{"compound": "CoCp(CO)2 adsorbed on β-Si3N4(0001) with 6.0 OH and 6.0 NH per nm²", "system": "coverage 0.67 per nm², intact", "method": "r2SCAN+rVV10", "remark": "the surface is metastable, as it has a lower form", "Bader charge on the adsorbate (net, positive for electron loss) [e]": 0.05, "vacuum level shift upon adsorption [eV]": -0.91}